Calculated properties

Compound & Space group & Functional & Remark & Mixing energy relative to PbCdSn2Se4 and PbCdSn2S4 in the C2/m structure [meV atom⁻¹] \\
\hline
PbCdSn2SeS3 & Cm & PBEsol & doubtful: the cell and its end members may not have kept one structure & 2.812 \\